DFT results

According to HSE06, YSeF [P6_3/mmc] has a theoretical band gap of 2.71 eV.
According to MS-B86bl, the Co-Ni compound CoNi2 [Immm] has a theoretical band gap of 0.00 eV.
According to PBEsol, a (100)-oriented surface of cesium thallium antimonide Cs2TlSb [Imm2] (t_film = 6.9 Å) has a theoretical band gap of 0.00 eV.
At the HSEsol level, a film, in (110) orientation, of gadolinium platinum silicide GdPtSi (ca. 7 Å thick, outermost platinum exchanged for palladium) shows a theoretical band gap of 0.00 eV.
According to PBEsol, the (100) AcOCl surface [P4/nmm] (t_film = 10.5 Å) has a theoretical band gap of 3.70 eV.
At the PBEsol+DMFT level, the (11-20) NiGeO3 surface [R-3] (t_film = 4.9 Å) shows a theoretical band gap of 3.44 eV.
At the PBEsol level, the (11-20) surface of In2Ga2N3As [R3m] (8.9 Å film) (remark: doubtful: the gap is so narrow that the bands may be crossed or inverted) shows a theoretical band gap of 0.09 eV.
According to HSE06, the (001) surface of Ti4C2O [C2/m] (4.6 Å film) has a theoretical band gap of 0.00 eV.
According to LDA, the Fe-Ni-Cu compound Fe2Ni3Cu [P4/mmm] has a theoretical band gap of 0.00 eV.
According to rVV10, the Ta-Pd compound Ta2Pd [P4/nmm] has a theoretical band gap of 0.00 eV.
At the HISS level, a (100)-oriented surface of iridium fluoride IrF4 [Fdd2] (t_film = 14.0 Å) shows a theoretical band gap of 1.09 eV.
At the PBEsol level, AlS [Pnnm] shows a theoretical band gap of 1.76 eV.
According to HSE06, the Ti-Cu-In-Pb compound Ti6Cu4In3Pb3 [Amm2] has a theoretical band gap of 0.00 eV.
According to r2SCAN+rVV10, a (100)-oriented surface of yttrium nickel copper silicide YNiCuSi2 [I-4m2] (t_film = 9.8 Å) has a theoretical band gap of 0.00 eV.
At the HSE06 level, Ir4Sb4SeS3 [R3] shows a theoretical band gap of 2.12 eV.
According to GW (G0W0@HSE06), the lithium tin oxide Li4SnO4 [Cmcm] has a theoretical band gap of 5.71 eV.
At the LAK level, Ca3PBr3 [Pm-3m] shows a theoretical band gap of 2.21 eV.
At the HSE12s level, ZrV2Ga4 [I4/mmm] shows a theoretical band gap of 0.00 eV.
At the HSE06 level, a (100)-oriented surface of magnesium titanium oxide MgTiO3 [P-1] (t_film = 10.0 Å) shows a theoretical band gap of 5.22 eV. In experiments on bulk MgTiO3 (R-3), the band gap is 3.7 eV (298 K).
At the GW (G0W0@r2SCAN) level, a film, in (010) orientation, of thallium fluoride TlF (ca. 9 Å thick, outermost thallium exchanged for indium) shows a theoretical band gap of 4.32 eV.
At the LDA level, a two-dimensional structure of Sn2InSbSe5 [Cmc2_1] (layer count 1) shows a theoretical band gap of 1.01 eV.
According to HSE06, a (010)-oriented surface of magnesium cadmium selenide MgCd2Se3 [Imm2] (t_film = 6.4 Å) has a theoretical band gap of 2.78 eV.
According to HSE06, a (10-11) film of Ti4Mo3 (about 11 Å thick ({433} on the underlying cubic axes), with Nb for the outermost Ti) has a theoretical band gap of 0.00 eV.
At the optB88-vdW level, a film, in (100) orientation, of SrSiAs2O8 (around 12 Å in thickness, indices relative to the ordered structure's axes, outermost O exchanged for S) shows a theoretical band gap of 0.00 eV.
At the LDA level, the (11-20) surface of AlGaN2 [P3m1] (4.7 Å film) shows a theoretical band gap of 1.57 eV.
At the r2SCAN+SOC level, a (100)-oriented surface of Ta-Zn compound TaZn8 [I4/mmm] (t_film = 12.3 Å) shows a theoretical band gap of 0.00 eV.
At the WC level, a film, in (110) orientation, of Co-Fe compound CoFe (ca. 8 Å thick, outermost iron exchanged for ruthenium) shows a theoretical band gap of 0.00 eV.
According to HSE06, the (110) Ti6C3O2 surface [C2/m] (t_film = 4.3 Å) has a theoretical band gap of 0.00 eV.
According to HSE06, a film, in (10-10) orientation, of Zr-Ir-Pd-Al compound Zr3Ir2PdAl3 (around 12 Å in thickness, indices relative to the ordered structure's axes, outermost Zr exchanged for Hf) has a theoretical band gap of 0.00 eV.
According to BEEF-vdW, a (11-20)-oriented surface of lanthanum aluminum silicide LaAlSi2 [P-3m1] (t_film = 10.4 Å) has a theoretical band gap of 0.00 eV.
According to r2SCAN, CaLaSe2 [I41/amd] has a theoretical band gap of 0.00 eV.
At the HSE06 level, the (10-11) surface of Mg3Zr2 [R-3m] (11.0 Å film) shows a theoretical band gap of 0.00 eV.